hybrid DFT (HSE06) predicts that Cs4SrU3O12 (cesium strontium uranium oxide) (Im-3m) has a computed band gap E_g of 3.7 eV.
DFT (r2SCAN) gives La2Ir4GeAs3 (P-4m2) a computed band gap E_g of 0.0 eV.